{"compound": "Sr2TlInBrCl5", "space_group": "P1", "method": "LDA", "remark": "doubtful: it includes the strain energy of another functional's geometry", "ΔH_mix relative to Sr2TlInBr6 (R3) and Sr2TlInCl6 (R3) [meV/atom]": 0.450}
{"compound": "RhNiAl2", "space_group": "Cmmm", "method": "PBEsol", "average volume per atom [A^3/atom]": 12.6}
{"compound": "ordered In0.2Ga0.8P", "space_group": "I-4", "method": "PET-OMAD-S (machine-learned potential)", "shear modulus (VRH average) [GPa]": 39.91, "polycrystalline Young's modulus (Hill) [GPa]": 101.8, "single-crystal elastic constant C11 [GPa]": 120.4, "single-crystal elastic constant C12 [GPa]": 48.46, "single-crystal elastic constant C13 [GPa]": 57.83, "single-crystal elastic constant C33 [GPa]": 110.9}
{"compound": "Cs3AgTe", "space_group": "P63/m", "method": "SevenNet-l3i5 (machine-learned potential)", "lowest Γ-point phonon frequency excluding acoustic modes (imaginary reported as negative) [cm⁻¹]": -25.22}